Relaxed structures from a DFT study of randomly placed Ta atoms on Ir sites in Ir (Fm-3m); 5.8 per 100 lattice sites

They can include metastable forms, forms that only their symmetry keeps from distorting, and reference structures, such as a clean host or a free molecule. Many lattices were held, and may come from another functional. Learned potentials proposed many of the starting structures, and made any amorphous part.

A periodic cell (196 Ir and 12 Ta atoms), relaxed in PBEsol with the lattice free:
208
Lattice="3.8546 -9.6187 9.6275 3.8432 -7.6936 -11.5469 13.4705 5.7699 0.0067" pbc="T T T"
Ir 5.732 -7.698 -9.64
Ir 7.69 -5.766 -9.626
Ir 11.558 -5.77 -9.6
Ir 17.308 -3.856 -9.614
Ir 9.576 -3.789 -9.594
Ir 13.458 -3.848 -9.615
Ir 15.397 -1.939 -9.614
Ir 5.771 -9.601 -7.679
Ir 9.61 -9.608 -7.736
Ir 3.838 -7.721 -7.668
Ir 7.676 -7.666 -7.699
Ir 11.558 -7.729 -7.698
Ir 5.767 -5.759 -7.735
Ir 9.638 -5.768 -7.707
Ir 13.485 -5.819 -7.67
Ir 17.317 -5.775 -7.7
Ir 11.542 -3.858 -7.7
Ir 15.369 -3.877 -7.733
Ir 13.466 -1.924 -7.69
Ir 15.392 -0.003 -7.68
Ta 7.639 -3.944 -7.639
Ir 5.758 -11.554 -5.778
Ir 9.623 -11.542 -5.758
Ir 7.701 -9.628 -5.785
Ir 11.548 -9.648 -5.77
Ir 5.765 -7.71 -5.768
Ta 9.618 -7.685 -5.767
Ir 13.47 -7.704 -5.768
Ir 17.342 -7.659 -5.781
Ir 3.849 -5.771 -5.765
Ir 7.675 -5.805 -5.764
Ir 11.546 -5.774 -5.778
Ir 15.396 -5.774 -5.754
Ir 9.618 -3.857 -5.778
Ir 17.324 -3.854 -5.768
Ir 5.739 -3.817 -5.76
Ir 13.493 -3.839 -5.769
Ir 7.707 -1.931 -5.795
Ir 11.579 -1.946 -5.761
Ir 15.385 -1.923 -5.766
Ir 13.474 0.005 -5.763
Ir 1.947 -3.846 -5.74
Ir 9.642 -13.489 -3.851
Ir 15.425 -11.558 -3.872
Ir 7.65 -11.529 -3.862
Ir 9.613 -9.62 -3.861
Ir 11.523 -7.666 -3.882
Ir 19.257 -7.705 -3.86
Ir 5.786 -5.769 -3.866
Ir 15.399 -3.855 -3.871
Ir 11.535 -0.005 -3.863
Ir 11.553 -11.538 -3.841
Ta 5.764 -9.629 -3.841
Ir 13.472 -9.607 -3.838
Ir 17.319 -9.614 -3.835
Ir 3.846 -7.692 -3.849
Ir 7.69 -7.707 -3.814
Ir 15.376 -7.717 -3.835
Ir 9.627 -5.767 -3.826
Ir 13.474 -5.77 -3.843
Ir 17.32 -5.773 -3.833
Ir 11.546 -3.872 -3.819
Ir 3.824 -3.847 -3.819
Ir 7.689 -3.84 -3.849
Ir 5.769 -1.897 -3.822
Ir 9.622 -1.93 -3.844
Ir 13.499 -1.922 -3.814
Ir 7.694 0.02 -3.825
Ta 15.391 0.006 -3.828
Ir 13.471 1.921 -3.841
Ir 9.612 -15.39 -1.918
Ir 7.689 -13.451 -1.944
Ir 11.547 -13.48 -1.918
Ir 15.41 -13.465 -1.922
Ir 9.581 -11.56 -1.893
Ir 5.775 -11.547 -1.923
Ir 13.47 -11.549 -1.912
Ta 17.342 -11.546 -1.908
Ir 7.698 -9.617 -1.925
Ir 11.546 -9.599 -1.934
Ir 15.386 -9.611 -1.927
Ir 19.238 -9.616 -1.912
Ir 5.746 -7.689 -1.903
Ir 9.625 -7.695 -1.923
Ir 17.32 -7.705 -1.913
Ir 13.483 -7.646 -1.887
Ir 3.825 -5.792 -1.918
Ir 7.684 -5.766 -1.925
Ir 11.567 -5.8 -1.919
Ir 15.409 -5.76 -1.915
Ir 5.769 -3.85 -1.923
Ir 1.925 -3.847 -1.923
Ir 9.617 -3.825 -1.907
Ir 13.471 -3.849 -1.913
Ir 17.317 -3.847 -1.909
Ir 3.849 -1.924 -1.92
Ta 7.702 -1.925 -1.921
Ir 11.552 -1.918 -1.93
Ir 15.393 -1.933 -1.909
Ir 5.769 0.016 -1.919
Ir 9.634 0.002 -1.925
Ir 13.459 -0.001 -1.916
Ir 11.577 1.95 -1.92
Ir 13.465 3.844 -1.92
Ta 11.491 -11.494 -0.102
Ir 7.671 -15.412 0.012
Ir 9.622 -13.459 0.003
Ir 7.697 -11.538 0.006
Ir 15.392 -11.534 -0.005
Ir 5.807 -9.617 -0.002
Ir 9.643 -9.603 0.025
Ir 13.474 -9.62 -0.003
Ir 17.335 -9.612 0.03
Ir 3.85 -7.703 0.005
Ir 7.67 -7.683 -0.025
Ir 11.548 -7.694 0.018
Ta 15.409 -7.681 0.002
Ir 19.252 -7.71 0.034
Ir 5.786 -5.75 0.036
Ir 9.622 -5.773 0.001
Ir 13.475 -5.778 0.022
Ir 17.325 -5.772 0.008
Ir 3.82 -3.853 -0.022
Ir 11.53 -3.851 -0.012
Ir 15.377 -3.867 0.05
Ir 7.698 -3.843 0.003
Ir 1.921 -1.909 0.016
Ir 5.793 -1.906 -0.006
Ir 9.637 -1.926 0.005
Ir 13.465 -1.928 0.006
Ir 3.845 -0.025 -0.016
Ir 7.702 0.027 -0.023
Ir 11.534 0 0.028
Ta 15.388 0.001 -0.003
Ir 5.75 1.883 0.023
Ir 9.626 1.93 -0.005
Ir 13.496 1.899 0.007
Ir 11.532 3.87 0.001
Ir 7.695 -13.472 1.931
Ir 9.643 -11.55 1.934
Ir 5.791 -11.514 1.905
Ir 7.688 -9.588 1.931
Ir 11.559 -9.649 1.931
Ir 15.404 -9.599 1.93
Ir 5.77 -7.697 1.935
Ir 9.614 -7.691 1.921
Ir 13.474 -7.695 1.935
Ir 3.851 -5.775 1.915
Ir 11.544 -5.773 1.937
Ir 15.402 -5.779 1.939
Ir 5.769 -3.866 1.904
Ir 13.484 -3.853 1.924
Ir 17.322 -3.85 1.931
Ir 1.934 -3.843 1.929
Ir 9.624 -3.848 1.936
Ir 3.826 -1.915 1.948
Ir 7.706 -1.918 1.922
Ir 15.391 -1.926 1.924
Ir 5.775 0 1.921
Ir 9.643 0.014 1.891
Ir 13.475 -0.006 1.93
Ir 11.55 1.923 1.917
Ta 13.575 -11.497 2
Ir 17.358 -7.655 1.959
Ir 7.699 -5.796 1.956
Ir 11.566 -1.928 1.955
Ir 7.677 -11.529 3.849
Ir 5.772 -9.615 3.848
Ir 3.825 -7.713 3.838
Ir 3.853 -3.854 3.849
Ta 7.633 -3.848 3.782
Ir 11.55 -3.848 3.85
Ir 15.406 -0.02 3.823
Ir 9.634 -9.618 3.854
Ir 13.473 -9.606 3.865
Ir 7.708 -7.69 3.862
Ir 11.546 -7.678 3.868
Ir 15.407 -7.688 3.857
Ir 5.783 -5.778 3.88
Ir 13.476 -5.778 3.863
Ir 17.32 -5.774 3.862
Ir 9.613 -5.742 3.863
Ir 15.393 -3.848 3.898
Ir 9.619 -1.955 3.861
Ir 13.463 -1.918 3.86
Ir 11.549 0.013 3.878
Ir 5.781 -11.52 5.757
Ir 7.703 -9.607 5.775
Ir 5.754 -7.713 5.773
Ir 9.632 -7.691 5.777
Ir 13.507 -7.713 5.788
Ir 3.851 -5.777 5.77
Ir 11.554 -5.781 5.779
Ir 7.703 -5.745 5.773
Ir 15.384 -5.741 5.791
Ta 9.675 -3.858 5.839
Ir 13.474 -3.843 5.777
Ir 17.344 -3.85 5.764
Ir 11.557 -1.925 5.787
Ir 15.39 -1.923 5.774
Ir 5.767 -9.634 7.7
Ir 3.856 -7.69 7.705
Ir 7.68 -7.713 7.694
Ir 11.557 -7.69 7.707
Ir 9.625 -5.788 7.71
Ir 13.482 -5.776 7.711
Ir 15.399 -3.835 7.714
Ir 3.855 -9.615 9.623

A periodic cell (196 Ir and 12 Ta atoms), relaxed in PBEsol with the lattice free:
208
Lattice="3.8504 -7.6944 -11.5423 -11.5538 3.8467 -7.6955 7.7031 11.5424 -3.8473" pbc="T T T"
Ir -0.002 7.692 -23.071
Ir -1.911 3.864 -21.161
Ir 0.004 5.729 -21.127
Ir -5.776 -1.912 -19.255
Ta -3.918 3.846 -19.295
Ir -3.814 -0.014 -19.23
Ir -1.93 1.946 -19.235
Ir 0 3.851 -19.224
Ir -1.914 5.754 -19.214
Ir 1.928 5.779 -19.242
Ir 0.025 7.715 -19.232
Ir -5.771 -3.867 -17.302
Ir -7.693 -1.921 -17.313
Ir -3.813 -1.888 -17.302
Ir -5.799 -0.013 -17.305
Ir -1.89 0.013 -17.294
Ir -3.84 1.936 -17.317
Ir 0.007 1.921 -17.314
Ir 3.82 1.951 -17.313
Ta -1.865 3.846 -17.256
Ir 5.775 3.831 -17.314
Ir 1.929 3.862 -17.312
Ir -3.853 5.745 -17.321
Ir 0.003 5.783 -17.31
Ir 3.851 5.766 -17.318
Ir -1.921 7.694 -17.31
Ir 1.96 7.714 -17.306
Ta 0.006 9.619 -17.321
Ir -3.848 -3.852 -15.393
Ta 0 -3.842 -15.387
Ir -5.768 -1.93 -15.397
Ir -1.924 -1.926 -15.389
Ir 1.901 -1.948 -15.384
Ir -7.7 -0.023 -15.373
Ir -3.872 0.009 -15.382
Ir -0.015 -0.002 -15.4
Ir 3.846 0.011 -15.41
Ir -5.77 1.928 -15.387
Ir -1.92 1.919 -15.385
Ir 1.918 1.923 -15.384
Ir 7.686 3.82 -15.402
Ir -3.827 3.85 -15.373
Ir 0.009 3.854 -15.384
Ir 3.847 3.879 -15.405
Ir -1.921 5.782 -15.391
Ir 1.897 5.797 -15.38
Ir 5.779 5.771 -15.39
Ir -3.841 7.703 -15.384
Ir 0.004 7.702 -15.386
Ir 3.828 7.695 -15.362
Ir -1.921 9.618 -15.392
Ir 1.923 9.624 -15.388
Ta 5.706 1.918 -15.325
Ir -0.012 -5.781 -13.471
Ir -1.935 -3.856 -13.47
Ir 1.919 -3.849 -13.452
Ir -3.855 -1.923 -13.462
Ir -0.02 -1.91 -13.457
Ir 3.813 -1.925 -13.46
Ir -9.625 -0.004 -13.47
Ir -5.75 -0.016 -13.458
Ir 1.895 0.016 -13.462
Ir 5.767 -0.039 -13.469
Ir -7.706 1.917 -13.463
Ir -3.815 1.933 -13.485
Ir 0.009 1.927 -13.458
Ir 3.826 1.932 -13.459
Ir 7.719 1.969 -13.454
Ir -1.929 3.847 -13.468
Ir 5.769 3.849 -13.465
Ir -5.794 3.851 -13.451
Ir 9.632 3.862 -13.479
Ir -3.83 5.757 -13.465
Ir 3.846 5.77 -13.463
Ir 7.648 5.781 -13.454
Ir -5.728 7.713 -13.49
Ir 1.923 7.701 -13.464
Ir 5.769 7.697 -13.468
Ir -3.857 9.582 -13.451
Ir 0.008 9.621 -13.467
Ir -1.933 11.525 -13.453
Ir -1.923 -0.025 -13.435
Ir 1.945 3.849 -13.442
Ir -0.007 5.757 -13.446
Ir -1.923 7.72 -13.448
Ir 3.881 9.6 -13.442
Ir 5.778 1.93 -11.557
Ir -7.682 3.859 -11.553
Ir -0.03 3.867 -11.55
Ir 0.009 7.693 -11.553
Ir 7.708 7.695 -11.554
Ir -3.834 11.54 -11.556
Ir 1.936 -5.755 -11.523
Ir -0.024 -3.871 -11.545
Ir 3.858 -3.868 -11.545
Ir 5.773 -1.965 -11.49
Ir -1.928 -1.931 -11.54
Ir 1.922 -1.922 -11.539
Ir -7.705 0.002 -11.542
Ir -3.85 -0.008 -11.538
Ir -0.004 0.019 -11.51
Ta 3.857 -0.003 -11.515
Ir -9.645 1.912 -11.549
Ir -5.771 1.917 -11.543
Ir -1.928 1.924 -11.541
Ir 1.901 1.924 -11.51
Ir -3.851 3.845 -11.547
Ir 3.823 3.864 -11.534
Ir 7.726 3.86 -11.543
Ir -5.774 5.768 -11.543
Ir -1.926 5.775 -11.545
Ir 1.921 5.768 -11.54
Ir 5.777 5.781 -11.516
Ir 9.626 5.758 -11.544
Ir -3.855 7.689 -11.536
Ir 3.844 7.695 -11.534
Ir -5.757 9.605 -11.539
Ir -1.915 9.617 -11.547
Ir 1.921 9.618 -11.54
Ir 0.005 11.549 -11.547
Ir -1.922 13.47 -11.546
Ir 1.909 -3.864 -9.622
Ir 0.009 -1.929 -9.624
Ir 3.849 -1.883 -9.61
Ir -5.788 0.001 -9.621
Ir -1.947 0.001 -9.639
Ir 1.92 0.002 -9.61
Ir 5.815 0.02 -9.631
Ta -7.691 1.923 -9.624
Ir -3.857 1.916 -9.617
Ir -0.004 1.928 -9.615
Ir 3.853 1.907 -9.637
Ir -9.628 3.848 -9.631
Ir -5.737 3.823 -9.604
Ir -1.933 3.845 -9.613
Ir 1.916 3.873 -9.625
Ir 5.765 3.854 -9.619
Ir 3.854 5.745 -9.635
Ir -7.708 5.754 -9.607
Ir -3.837 5.786 -9.613
Ir -0.026 5.78 -9.641
Ir 7.727 5.772 -9.629
Ir -5.771 7.672 -9.64
Ir -1.932 7.692 -9.627
Ir 1.93 7.685 -9.616
Ir 5.763 7.671 -9.621
Ir -7.677 9.585 -9.618
Ir -3.836 9.627 -9.597
Ir -0.015 9.584 -9.619
Ir 3.849 9.646 -9.638
Ir -1.902 11.539 -9.645
Ir 1.918 11.544 -9.619
Ir 0.005 13.47 -9.626
Ir -1.931 -1.928 -7.698
Ir 1.922 -1.926 -7.689
Ir -3.856 -0.021 -7.713
Ir -0.021 0.007 -7.674
Ir 3.835 -0.003 -7.672
Ir -5.778 1.923 -7.698
Ir -1.929 1.921 -7.703
Ir 1.918 1.933 -7.692
Ir 5.782 1.925 -7.706
Ir -7.716 3.844 -7.723
Ir -3.853 3.85 -7.697
Ir 0.014 3.846 -7.719
Ir 3.854 3.871 -7.67
Ir -5.78 5.77 -7.69
Ir -1.925 5.776 -7.699
Ir 1.921 5.76 -7.701
Ir 5.783 5.778 -7.698
Ir -3.831 7.701 -7.711
Ir 0.002 7.693 -7.696
Ir 3.847 7.682 -7.7
Ir 7.702 7.703 -7.695
Ir -1.943 9.622 -7.72
Ir 1.925 9.622 -7.701
Ir 5.781 9.614 -7.704
Ir -0.019 11.514 -7.706
Ir 3.85 11.542 -7.701
Ir -0.019 -1.933 -5.828
Ir -1.922 0.001 -5.783
Ta 1.934 -0.003 -5.789
Ir -3.849 1.945 -5.793
Ir -0.023 1.909 -5.76
Ir 3.87 1.947 -5.807
Ir -5.782 3.853 -5.77
Ir -1.956 3.863 -5.795
Ir 1.913 3.856 -5.768
Ir -3.854 5.766 -5.776
Ir -0.025 5.763 -5.784
Ta 3.847 5.788 -5.776
Ir -1.905 7.672 -5.765
Ir 1.921 7.746 -5.795
Ir 5.79 7.69 -5.767
Ta 3.893 9.589 -5.826
Ir 7.727 9.638 -5.775
Ir 5.761 11.549 -5.757
Ir 0 -0.029 -3.86
Ir -5.775 1.934 -3.874
Ir -1.939 1.91 -3.873
Ir 3.869 3.823 -3.88
Ir 1.902 5.791 -3.865
Ir 1.928 1.943 -3.838
Ir -0.004 3.826 -3.832
Ir 3.875 7.714 -3.847
Ir 5.784 9.62 -3.841
Ta -0.064 1.878 -1.923
Ta 1.987 3.914 -1.932

A periodic cell (196 Ir and 12 Ta atoms), relaxed in PBEsol with the lattice free:
208
Lattice="-0.0022 11.5375 -7.6949 -0.0035 -7.6948 -11.5468 -15.4024 -0.0001 -0.0045" pbc="T T T"
Ir -3.844 3.833 -19.22
Ir -11.557 1.916 -17.325
Ir -7.714 1.933 -17.34
Ir -3.842 1.913 -17.32
Ir -0.006 1.921 -17.331
Ir -9.64 3.84 -17.317
Ir -5.786 3.838 -17.297
Ir -1.927 3.843 -17.314
Ir -13.474 3.853 -17.302
Ir -13.489 -1.927 -15.395
Ir -15.377 0.014 -15.395
Ir -11.562 -0.011 -15.41
Ir -7.743 -0.02 -15.402
Ir -3.853 0.005 -15.391
Ta -13.498 1.922 -15.404
Ir -9.651 1.879 -15.374
Ir -5.758 1.928 -15.394
Ir -1.901 1.872 -15.379
Ir -11.58 3.834 -15.418
Ir -7.687 3.834 -15.41
Ir -3.835 3.84 -15.413
Ir -0.018 3.831 -15.408
Ir -13.483 5.775 -15.362
Ir -9.623 5.784 -15.393
Ta -5.773 5.772 -15.374
Ir -1.949 5.782 -15.395
Ir -5.788 -3.852 -13.456
Ir -13.472 -3.835 -13.483
Ir -9.634 -3.83 -13.49
Ir -1.924 -3.844 -13.473
Ir -15.403 -1.93 -13.472
Ir -11.558 -1.929 -13.479
Ir -3.858 -1.932 -13.478
Ir -13.476 -0.001 -13.473
Ir -9.631 -0.025 -13.47
Ir -5.778 0.001 -13.497
Ir -1.93 -0.009 -13.467
Ir -15.4 1.922 -13.468
Ir -11.57 1.924 -13.47
Ir -7.707 1.916 -13.471
Ir -3.822 1.943 -13.461
Ir -13.486 3.848 -13.467
Ir -9.641 3.838 -13.487
Ir -5.768 3.832 -13.466
Ir -1.905 3.842 -13.491
Ir -11.574 5.747 -13.475
Ir -3.84 5.742 -13.473
Ir -15.4 5.763 -13.48
Ir -7.71 5.794 -13.482
Ir -13.482 7.693 -13.464
Ir -1.935 7.668 -13.491
Ta -7.642 -1.924 -13.417
Ir -13.482 -5.753 -11.575
Ir -5.773 -5.774 -11.552
Ir -11.56 -3.849 -11.556
Ir -3.855 -3.834 -11.55
Ir -5.776 -1.867 -11.556
Ir -1.931 -1.92 -11.55
Ir -11.584 -0.032 -11.553
Ir -13.476 1.922 -11.551
Ta -7.771 3.851 -11.603
Ir -11.58 7.723 -11.55
Ir -7.68 7.704 -11.555
Ir -3.835 7.696 -11.553
Ir -0.02 7.711 -11.552
Ir -11.571 -7.691 -11.548
Ta -9.648 -5.779 -11.549
Ta -1.921 -5.722 -11.485
Ir -7.713 -3.853 -11.515
Ir -15.385 -3.846 -11.535
Ir -13.497 -1.9 -11.513
Ir -9.631 -1.916 -11.549
Ir -7.686 -0.011 -11.538
Ir -3.829 -0.001 -11.524
Ir -0.019 -0.022 -11.549
Ir -9.62 1.918 -11.521
Ir -5.78 1.918 -11.527
Ir -1.939 1.92 -11.52
Ir -15.404 3.842 -11.549
Ta -11.549 3.847 -11.54
Ir -3.851 3.849 -11.542
Ir -5.79 5.745 -11.54
Ir -13.48 5.779 -11.535
Ir -9.659 5.775 -11.538
Ir -1.9 5.769 -11.527
Ir -15.396 -5.777 -9.628
Ir -11.554 -5.764 -9.62
Ir -7.701 -5.8 -9.619
Ir -3.87 -5.763 -9.628
Ir -13.487 -3.854 -9.628
Ir -9.634 -3.845 -9.632
Ir -5.774 -3.84 -9.626
Ir -1.923 -3.849 -9.622
Ir -11.593 -1.924 -9.627
Ir -7.709 -1.914 -9.621
Ir -3.805 -1.919 -9.608
Ir -0.007 -1.926 -9.607
Ir -13.491 0.012 -9.618
Ir -9.653 -0.014 -9.618
Ir -5.779 0.005 -9.611
Ir -1.895 -0.016 -9.61
Ir -15.403 1.926 -9.631
Ir -11.558 1.911 -9.632
Ir -3.85 1.91 -9.621
Ir -7.688 1.987 -9.627
Ir -13.475 3.839 -9.632
Ir -9.631 3.849 -9.612
Ta -5.712 3.843 -9.569
Ir -1.924 3.844 -9.619
Ir -7.697 5.732 -9.61
Ir -11.553 5.77 -9.627
Ir -3.851 5.786 -9.626
Ir -0.012 5.772 -9.627
Ir -13.466 7.669 -9.625
Ir -9.653 7.709 -9.624
Ir -5.803 7.661 -9.636
Ir -1.9 7.708 -9.617
Ir -15.4 9.615 -9.618
Ir -11.577 9.614 -9.599
Ir -7.705 9.609 -9.625
Ir -3.831 9.608 -9.605
Ir -0.002 -3.853 -7.691
Ir -11.553 -3.836 -7.724
Ir -7.725 -3.832 -7.733
Ir -3.847 -3.849 -7.694
Ir -13.481 -1.935 -7.705
Ir -9.648 -1.895 -7.681
Ir -5.773 -1.941 -7.711
Ir -1.9 -1.886 -7.666
Ir -15.4 0.012 -7.691
Ir -11.558 -0.016 -7.682
Ir -7.7 -0.01 -7.683
Ir -3.851 -0.016 -7.706
Ir -13.478 1.92 -7.703
Ir -9.635 1.898 -7.723
Ir -5.775 1.913 -7.69
Ir -1.925 1.923 -7.687
Ir -11.574 3.844 -7.684
Ir -7.708 3.839 -7.693
Ir -3.846 3.84 -7.698
Ir -0.006 3.842 -7.703
Ir -13.504 5.75 -7.746
Ir -9.633 5.771 -7.703
Ir -5.757 5.772 -7.712
Ir -1.924 5.78 -7.695
Ir -15.399 7.69 -7.694
Ir -11.558 7.708 -7.684
Ir -7.708 7.702 -7.686
Ir -3.85 7.708 -7.718
Ir -13.488 9.58 -7.699
Ir -9.613 9.646 -7.736
Ir -5.775 9.558 -7.718
Ir -1.941 9.622 -7.712
Ir -9.631 -3.848 -5.777
Ir -5.761 -3.826 -5.778
Ir -15.397 -1.923 -5.78
Ir -11.558 -1.927 -5.778
Ta -7.708 -1.929 -5.784
Ir -3.848 -1.92 -5.778
Ir -13.457 -0.007 -5.801
Ir -9.632 0 -5.768
Ir -5.792 -0.037 -5.776
Ir -1.93 0.013 -5.768
Ir -15.402 1.92 -5.778
Ir -11.577 1.939 -5.774
Ir -7.7 1.906 -5.783
Ir -3.829 1.949 -5.766
Ir -13.488 3.85 -5.786
Ir -9.641 3.835 -5.765
Ir -5.78 3.846 -5.771
Ir -1.9 3.863 -5.77
Ir -15.397 5.767 -5.774
Ir -11.562 5.769 -5.785
Ir -7.698 5.769 -5.78
Ir -3.842 5.765 -5.793
Ir -13.482 7.693 -5.783
Ir -9.63 7.694 -5.786
Ir -5.774 7.712 -5.752
Ir -1.922 7.669 -5.756
Ir -9.627 -1.949 -3.876
Ir -1.932 -1.921 -3.858
Ir -7.725 -0.018 -3.85
Ir -13.51 1.902 -3.889
Ir -5.755 1.907 -3.886
Ir -1.91 1.931 -3.853
Ir -15.401 3.846 -3.85
Ir -11.556 3.836 -3.855
Ta -3.846 3.849 -3.851
Ta -9.682 5.76 -3.921
Ir -5.776 5.777 -3.863
Ir -1.952 5.763 -3.863
Ir -13.477 -1.918 -3.849
Ir -5.78 -1.908 -3.824
Ir -15.383 -0.017 -3.849
Ir -11.558 0.004 -3.848
Ir -3.856 -0.001 -3.847
Ir -9.624 1.918 -3.848
Ir -7.707 3.865 -3.849
Ta -1.922 -0.051 -1.987
Ir -13.483 -0.004 -1.92
Ir -9.631 0.01 -1.931
Ir -5.772 0.006 -1.926
Ir -11.572 1.911 -1.929
Ir -7.699 1.949 -1.902
Ir -3.837 1.879 -1.905
Ir -0.025 1.922 -1.91
Ir -7.692 0.006 -0.008
Ir -0.01 0.009 -0.006
